* 4H-silicon carbide, Ni dopant on a C site, 4H structure, k site of the C sublattice, charge state 0, n_def = 1e20 cm⁻³: PBEsol (partly with r2SCAN force constants) + T-matrix and Boltzmann transport (remark: the same calculation in r2SCAN missed its lab check; from a small supercell, whose images affect the defect strongly) mean phonon-defect scattering rate at 2 THz (force-constant perturbation only) 3.2 ns⁻¹, mean phonon-defect scattering rate at 3 THz (force-constant perturbation only) 30 ns⁻¹, mean phonon-defect scattering rate at 4 THz (force-constant perturbation only) 220 ns⁻¹, mean phonon-defect scattering rate at 6 THz (force-constant perturbation only) 240 ns⁻¹, mean phonon-defect scattering rate at 8 THz (force-constant perturbation only) 170 ns⁻¹, mean phonon-defect scattering rate at 12 THz (force-constant perturbation only) 130 ns⁻¹
* diamond (carbon), substitutional Fe dopant, N_defect = 1E+20 cm-3, zero defect charge: r2SCAN + T-matrix and Boltzmann transport (remark: this method missed its lab check) mean phonon-defect scattering rate at 4 THz (force-constant perturbation only) 0.13 ns⁻¹, mean phonon-defect scattering rate at 6 THz (force-constant perturbation only) 0.69 ns⁻¹, mean phonon-defect scattering rate at 8 THz (force-constant perturbation only) 2.3 ns⁻¹, mean phonon-defect scattering rate at 12 THz (force-constant perturbation only) 18 ns⁻¹, mean phonon-defect scattering rate at 16 THz (force-constant perturbation only) 170 ns⁻¹, mean phonon-defect scattering rate at 24 THz (force-constant perturbation only) 89 ns⁻¹